DFT (r2SCAN) predicts that Y2TiN3 (P6_3/mmc) has a volume of 12.8 Å³/atom.